DFT results

Within EAM (force field), gamma′-Ni3Al (under uniaxial strain of +2% in the [001] direction) is found to have a volume per atom of 11.1 Å³ per atom.
Within vdW-DF-cx, Au2Ga2SeTe3 (C2, no. 5) is found to have a volume per atom of 29.4 Å³ per atom.
Within MACE-MPA-0 (machine-learned potential), Rh4NiAu (P4/mmm, no. 123) is found to have a volume per atom of 14.3 Å³ per atom.
NbInSn (Cmcm, no. 63) was studied in r2SCAN+SOC, where its volume per atom equals 20.8 Å³ per atom.
LiZnSbO4 (I-4, no. 82) was studied in PBEsol, where its volume per atom equals 13.9 Å³ per atom.
Within HSE06, Al4P3As (P-4m2, no. 115) is found to have a volume per atom of 21.0 Å³ per atom.
Sr2TlInBr6 (R3) was studied in r2SCAN, where its volume per atom equals 39.1 Å³ per atom.
MoRuIrSi3 (Pmm2) was studied in BEEF-vdW, where its volume per atom equals 16.1 Å³ per atom.
MgWRh2 (P4/mmm, no. 123) was studied in PBEsol, where its volume per atom equals 14.6 Å³ per atom.
Within r2SCAN, MgCd2ZnTe4 (R3m, no. 160) is found to have a volume per atom of 33.2 Å³ per atom.
SrCa3Hg8 (Cm, no. 8) was studied in HSE06 (remark: doubtful), where its volume per atom equals 26.6 Å³ per atom.
KAgZnS2 (P2/c, no. 13) was studied in AM05, where its volume per atom equals 24.3 Å³ per atom.